Within DFT-PBEsol, MnCoFe2 in P4/mmm (-0.75% uniaxial strain along [001]) is found to have an a of 2.777 angstrom, a c-axis length of 5.600 angstrom, a density of 8.676 g/cm³, an average nearest-neighbor distance of 2.409 angstrom, a shortest Co–neighbor distance in the first coordination shell of 2.415 angstrom and a distance from Co to its farthest first-shell neighbor of 2.415 angstrom.
Within DFT-HSE06, tetragonal Cu3Bi in I4/mmm, #139 is found to have an enthalpy of formation of 0.15 eV per atom.